According to PBEsol, ZrSiC2 in P3m1 (remark: doubtful: the cell is unstable against strain in DFT) has an elastic constant C11 of 279.2 GPa, an elastic constant C12 of 101.3 GPa, an elastic constant C13 of 105.1 GPa, an elastic constant C33 of 331.9 GPa and an elastic constant C44 of -28.13 GPa.
According to HSE06, SiO2 (silicon(IV) oxide) in P3121 (external pressure of 9 GPa) has a calculated band gap of 8.28 eV. Measurements on SiO2 (quartz, P3121) at ambient pressure find a band gap of 9.0 eV (approximate).
At the PBE level, Co3NiCu3Ag in P-6m2 shows a density of states within about 0.2 eV of the Fermi level of 0.840 states/eV per atom, a spin polarisation near the Fermi level of -62.89 % and a largest spin moment on one atom of 1.635 μB.
At the GLLB-SC level, GaAlN2 in R3m shows a mean electron effective mass of 0.24 electron masses.